Calculated properties

crystal; symmetry; system; method; result
tetragonal Mn2IrCo2PdGa2; P-4m2; -; r2SCAN meta-GGA; "density of electronic states g(E) within roughly 0.2 eV on either side of the Fermi level 0.338 states/eV per atom; electron spin polarization in an energy window around EF 21.69 %; maximum atom-resolved spin moment 3.563 μB"
monoclinic Cr3Te2Se2; C2/m; -; r2SCAN meta-GGA; "density of electronic states g(E) within roughly 0.2 eV on either side of the Fermi level 0.322 states/eV per atom; electron spin polarization in an energy window around EF 99.76 %; GH 28.93 GPa; polycrystalline Young's modulus (Hill) 73.70 GPa; maximum atom-resolved spin moment 3.640 μB; Poisson's ratio (Voigt–Reuss–Hill average) 0.274"
monoclinic Ge3Si3C2; Pm; +1.5% biaxial strain in the (001) plane; AM05; density of electronic states g(E) within roughly 0.2 eV on either side of the Fermi level 0.162 states/eV per atom
tetragonal Cd2HgSe3; I4/mmm; -; v2-sregTM; density of electronic states g(E) within roughly 0.2 eV on either side of the Fermi level 0.321 states/eV per atom